Simulation summary

Experimentally, In2O3 (cubic, Ia-3) has a band gap of 2.6 eV (indirect, forbidden). Within HSE06, In2O3 (C2/m) is found to have a computed band gap of 2.5 eV.
orthorhombic AlCa2Ge (Cmcm) was studied in PBEsol, where its density of states within about 0.2 eV of the Fermi level equals 0.512 states/eV per atom, its shear modulus (Hill average) equals 31.50 GPa, its Young's modulus (Hill average) equals 77.86 GPa, its Poisson's ratio (Hill average) equals 0.236, its longitudinal speed of sound in a polycrystal equals 5.317 km/s and its transverse speed of sound in a polycrystal equals 3.126 km/s.
orthorhombic Hf2In3NbTi6 (Cmmm) was studied in PBEsol, where its formation energy equals -0.1 eV per atom.
Within r2SCAN, orthorhombic AlAsB3P3 (Amm2) (at 1.5 GPa) (remark: without LO-TO splitting) is found to have a highest zone-center phonon frequency of 717 cm⁻¹.
hexagonal AlC2Mo4Ti (P-6m2) (on the lattice of TiNb4AlC2) was studied in HSE06, where its density of states within about 0.2 eV of the Fermi level equals 0.436 states/eV per atom.
Within r²SCANh, BaBe2P2 (I4/mmm) is found to have a computed smallest direct gap of 1.056 eV.
Within PBEsol, GeSi5C5Sn (P3m1) (+1.6% biaxial strain in the (0001) plane) is found to have a computed band gap of 0.0 eV.
rhombohedral ordered Sn0.5Ge0.5Se0.5Te0.5 (R3m) (+3% biaxial strain in the (0001) plane, other dimensions held) was studied in HISS, where its computed band gap equals 1.0 eV.
Within MACE-MPA-0 (machine-learned potential), hexagonal CoNbSi (P-62m) is found to have a bulk modulus of 220 GPa.
Ba2P (Pnnm) was studied in HSE12s, where its computed band gap equals 0.0 eV.
Within r²SCAN+rVV10, orthorhombic ordered RaCu2As0.5P1.5 (Amm2) is found to have a volume of 20 Å³ per atom.
monoclinic Ag6Ga (C2/m) was studied in r²SCAN+SOC, where its density of states within about 0.2 eV of the Fermi level equals 0.269 states/eV per atom.
Within r²SCAN+D3(BJ)-ATM, MgPd2Ag (Fm-3m) is found to have a density of states within about 0.2 eV of the Fermi level of 0.191 states/eV per atom, a mean Fermi velocity of 10.02 10⁵ m/s, a Drude plasma energy (mean over directions) of 5.940 eV and a resistivity times mean free path, ρλ (mean over directions) of 16.04 10⁻¹⁶ Ω m².
monoclinic BiF4S4Sb3 (Pm) was studied in LDA, where its formation energy equals -1.3 eV per atom.
Within MACE-MPA-0 (machine-learned potential), trigonal HfInNTi (P-3m1) (remark: without LO-TO splitting) is found to have a highest zone-center phonon frequency of 470 cm⁻¹.
triclinic AsIn3Te4Zn (P1) (on the lattice of ZnIn3AsSe4) was studied in PBEsol+D3, where its computed smallest direct gap equals 0.941 eV.
orthorhombic In3La4Ni (Pmm2) was studied in r2SCAN, where its volume equals 30 Å³ per atom.
triclinic Cu2S3SeSnZn (P1) (+2% uniaxial strain along [010]) was studied in r2SCAN, where its energy relative to the unstrained cell equals 1.341 meV/atom and its uniaxial stress, positive in tension equals 1.061 GPa.
Within r2SCAN, tetragonal La4P3Se (I4/mmm) is found to have a volume of 28 Å³ per atom.
tetragonal Ge2TaV2Zr (P4mm) was studied in SG4, where its formation energy equals -0.6 eV per atom.
Within r2SCAN, rhombohedral ordered Cd0.8Zn0.2S0.8Se0.2 (R3m) (+3.6% biaxial strain in the (0001) plane) is found to have a lowest optical phonon at the zone centre (negative if imaginary) of 30.25 cm⁻¹, a mean electronic relative permittivity of 5.778 and a long-wavelength refractive index (mean over directions) of 2.404.
Within PBEsol, Ca2ZnO2I2 (C2/m) is found to have a static dielectric constant of 14.
tetragonal GaHf2Nb2 (I4/mmm) was studied in PET-OMat-S (machine-learned potential), where its shear modulus (Hill average) equals 46.05 GPa, its Young's modulus (Hill average) equals 123.1 GPa, its elastic constant C11 equals 170.1 GPa, its elastic constant C12 equals 104.1 GPa, its elastic constant C13 equals 102.3 GPa and its elastic constant C33 equals 171.1 GPa.
trigonal AlGe2InSr (P3m1) was studied in r²SCAN+SOC, where its volume equals 25 Å³ per atom.